According to DFT (r2SCAN), a (211) slab of thulium indium nitride Tm3InN [Pm-3m] has a surface energy of 1.5 J/m².
At the DFT (r2SCAN) level, the (42-1) surface of Ag4BiIn3(SeO4)8 [C2/m] shows a surface energy of 0.4 J/m².
According to DFT (r2SCAN), a (70-1) slab of Cu3Ga3Se2Te4 [C2] has a surface energy of 0.4 J/m².
According to DFT (r2SCAN), the (100) surface of Nb6Co16Ge7 [Fm-3m] has a surface energy of 2.4 J/m².